Calculated properties

wurtzite GaN co-doped with Mg (12.5% of cation sites) and W (4.17% of cation sites), stress-free, one quasi-random Ga40Mg6W2N48 cell by r2SCAN+rVV10 -> average Bader charge per Ga atom 1.66 e, average Bader charge per Mg atom 1.70 e, average Bader charge per W atom 2.48 e, average Bader charge per N atom -1.70 e
wurtzite GaN with Ca on 8.33% of the cation sites and Si on 8.33% of the cation sites, (0001) film at 0% biaxial strain, one quasi-random Ga40Ca4Si4N48 cell by r2SCAN+rVV10 -> average Bader charge per Ga atom 1.66 e, average Bader charge per Ca atom 1.44 e, average Bader charge per Si atom 3.12 e, average Bader charge per N atom -1.76 e
wurtzite GaN co-doped with Sr (4.17% of cation sites) and Zr (4.17% of cation sites), stress-free, one quasi-random Ga44Sr2Zr2N48 cell by r2SCAN+rVV10 -> average Bader charge per Ga atom 1.66 e, average Bader charge per Zr atom 2.31 e
zinc blende GaN co-doped with 8.33% Li and 16.7% Zr on the cation sites, stress-free, one quasi-random Ga36Zr8Li4N48 cell by r2SCAN+rVV10 -> average Bader charge per Ga atom 1.63 e, average Bader charge per Li atom 0.88 e, average Bader charge per Zr atom 2.27 e, average Bader charge per N atom -1.67 e